First-principles data

splitting of surface-bound CH₃CH₂OH into surface-bound CH₂CH₂OH and one hydrogen adatom on ruthenium (0001) precovered with methylcyclopentadienyl at an areal density of 1.9 nm⁻², surface cell area 1.59 nm² by harmonic transition-state theory on optB88-vdW//rev-vdW-DF2 (remark: the same calculation in rev-vdW-DF2 missed its lab check on clean surfaces' barriers) => log10 kf(200 °C) in s⁻¹ 2.7, log10 kf(300 °C) in s⁻¹ 4.3, log10 kf(400 °C) in s⁻¹ 5.5, 300 °C reverse rate constant per site at unit coverages, log10(k/s⁻¹) 3.8
β-Si₃N₄(0001) (NH₂: 6.0/nm², NH: 6.0/nm²), reaction N-H* + SiH2Me2 → N-SiHMe2* + H2 (first ligand exchange), 1.50 nm² supercell by transition-state theory on HSE06-D3(BJ)//r2SCAN+rVV10 (remark: r2SCAN+rVV10 missed its lab check on barriers) => log10 of the pseudo-first-order rate constant (s⁻¹) for reaction of a free site with the gas at 1 Torr and 100 °C -12.9, log10 of the pseudo-first-order rate constant (s⁻¹) for reaction of a free site with the gas at 1 Torr and 200 °C -10.0, log10 of the pseudo-first-order rate constant (s⁻¹) for reaction of a free site with the gas at 1 Torr and 300 °C -8.1, log10 of the pseudo-first-order rate constant (s⁻¹) for reaction of a free site with the gas at 1 Torr and 400 °C -6.8, log_10 k(100 °C) for barrier crossing by the adsorbed reactant (k in s⁻¹) -6.3, log_10 k(200 °C) for barrier crossing by the adsorbed reactant (k in s⁻¹) -2.5
Co(CH₂CHCH₂)(CO)₃* → Co(CH₂CHCH)(CO)₃* + H* on Co-precovered Co/Si-terminated CoSi(100) (20.5 Co/nm²), surface cell area 1.56 nm² by harmonic transition-state theory on optB88-vdW//rev-vdW-DF2 (remark: the same calculation in rev-vdW-DF2 missed its lab check on clean surfaces' barriers; DFT didn't follow the whole path; may be too fast, as any rise to the separated fragments isn't counted) => log10 of the reaction probability per incident gas molecule at 300 °C 0.0
adatom of phosphorus on the CoSi₂(110) surface terminated by a mixed cobalt–silicon layer, 1.2 × 10¹⁴ P atoms/cm², lowest-energy position by BEEF-vdW on rescaled rev-vdW-DF2 geometries (remark: the same calculation in rev-vdW-DF2 missed its lab check on pure metals) => reaction energy ΔE of PH₃(g) → P(ads) + 3/2 H₂(g) (ΔE < 0 exothermic) -0.97 eV
TiN(111) with the next N layer sites fully taken by O and one third of the O capped with H, band of the antisymmetric Ti-O stretch of O bonded to Si and three Ti (2 modes per cell) at the reacting site after the step O-H* + SiMe3(NMe2) → O-SiMe3* + HNMe2, cell area 0.9 nm² by rev-vdW-DF2 (remark: such values missed their lab check in r2SCAN+rVV10; an idealized termination; the product may have lower forms; less sure, as it couples to atoms that were held) => intensity-weighted average harmonic wavenumber 384 cm^-1
4H-SiC (P63mc), N on C's site next to interstitial N, 4H polytype, charge +1, Cs symmetry, local vibrational mode: the highest of 5, mainly a stretch of C-N by PBEsol at r2SCAN's lattice => harmonic wavenumber ν̃ 1302 cm^-1
amorphous-phase In₂O₃, In atom (bonded to 5 O; 3.20 Å from the defect) at an O vacancy (charge +2; the missing O was bonded to 3 In; nearest metals In at 2.2 Å, In at 2.3 Å, In at 2.4 Å, In at 3.1 Å and In at 3.2 Å) by LAK on r2SCAN geometries (remark: such values missed their lab check, which had only other elements; a learned potential made the glass) => ¹¹⁵In nuclear quadrupole coupling constant (C_Q) -286 MHz
pyridine adsorbed on GaAs(100)-(2×2), ending in As-S pairs, intact molecule, surface coverage 0.78 nm^-2 by RPBE-D3//r2SCAN+rVV10 (remark: not checked against measurements) => adsorption energy E_ads (negative = exothermic) -0.69 eV
sphalerite zinc telluride, Co_Zn, total magnetic moment 3 μB for q = 0 and 2 μB for q = -1 by DD-r2SCAN (remark: such values missed their lab check) => photoluminescence linewidth at 0 K for recombination of a conduction-band electron with the defect in charge state 0 0.11 eV, full width at half maximum of the emission band at 0 K for hole capture at charge -1 0.12 eV
TiAl3 (I4/mmm), Y on Ti's site by RPBE on r2SCAN geometries (remark: not checked against measurements) => solution energy of Y relative to bulk Y and bulk Ti 1.01 eV
wurtzite ZnO (P63mc), Ir on Zn's site, charge +1, spin 1, about Cs symmetry, nucleus: O with 4 Zn at 1.96 to 1.97 Å, 5.11 Å from the atom with the most spin, mean of 2 alike by r2SCAN on HSE06 geometries (remark: in a test radical the isotropic part was over 25% off the all-electron value) => ¹⁷O isotropic hyperfine coupling constant -4.09 MHz, ¹⁷O dipolar hyperfine coupling T (A∥ = a_iso + 2T) -0.57 MHz
ruthenium aluminide (RuAl) (#221), bromine trapped by the aluminum vacancy, Br neighbouring 8 Ru and 6 Al, vacancy creation included, Br from HBr precursor giving off H₂, Al removed to its elemental phase by PBEsol on rescaled r2SCAN geometries (remark: not checked against measurements) => dissolution energy neglecting zero-point vibrations 4.18 eV, heat of solution with the ZPE correction calculated in r2SCAN 4.18 eV
gaseous Ta(vinyl)F4, name: tetrafluoro(vinyl)tantalum by G0W0@ωB97X-D3(BJ)//ωB97X-D3(BJ) (remark: not checked against measurements) => binding energy of occupied level 13, counted from the highest, with levels of like energy grouped 17.6 eV, binding energy of occupied level 14, counted from the highest, with levels of like energy grouped 19.7 eV, binding energy of occupied level 15, counted from the highest, with levels of like energy grouped 25.0 eV, binding energy of occupied level 16, counted from the highest, with levels of like energy grouped 36.1 eV, binding energy of occupied level 17, counted from the highest, with levels of like energy grouped 36.9 eV
AlEt3 adsorbed on fluorinated β-Ga2O3(010), with 2.9 terminal F and 8.7 bridging F per nm², coverage 0.73 per nm², reacted: split into AlC2H5 (on F) and 2 × C2H5 (on Ga), 2 Al-C bonds opened by rev-vdW-DF2//r2SCAN+rVV10 (remark: not checked against measurements; counts from the monomer, though the vapour can be largely dimers; the surface is metastable, as it has a lower form; other products may be lower) => reactive adsorption energy relative to the gas-phase molecule (negative = exothermic) -3.88 eV
Al(CH₃)Cl₂* dissociation into AlCl₂* and CH₃* on Co(0001) by optB88-vdW//rev-vdW-DF2 (remark: the same calculation in rev-vdW-DF2 missed its lab check; a bond is so stretched that an adsorbate may be little more than its pieces; the barrier may be far too high, as the path may not begin at the reactant's lowest pose; no saddle, as the path falls straight to the products) => barrier along the proposed path, relative to the adsorbed reactant 0.38 eV
a regular Si-Si bond near the interface of SiO2 on relaxed Si0.25Ge0.75(001), 0.7 Å into the Si0.25Ge0.75 from interface 2, total charge 0, reaction: Si-Si + H2O → Si-OH + H-Si by r2SCAN (remark: one path at one site in one model; the bonds that change differ from those named; not checked against measurements) => ETS − EFS 1.54 eV